First-principles data

At the DD-r2SCAN level, Al_i in elemental silicon-I (energetically preferred configuration in each charge state) shows an elastic dipole P at charge +1, Fermi level at the valence band maximum, with Pij = P δij (positive for expansion of the host) of 7.4 eV.